DFT results

| compound | symmetry | system | method | result |
|---|---|---|---|---|
| monoclinic HfO2 | P21/c | Sc substituting for Hf neighboring Sn substituting for Hf (Sc_Hf–Sn_Hf) | DFT (r2SCAN) | lowest energy found relative to the nearest pair (charge -1, 4.54 Å apart) 0.02 eV |
| 4H-SiC | P63mc | F on C's site next to Ge on Si's site | DFT (r2SCAN) | lowest energy found relative to the nearest pair (charge +3, 3.61 Å apart) 0.22 eV; lowest energy found relative to the nearest pair (charge +3, 3.62 Å apart) 0.21 eV |